Simulation summary

HSE06+SOC predicts that PtSiS in Pca21 has a undoped conductivity over relaxation time (900 K) of 0.00015 ×10¹⁸ per Ω m s.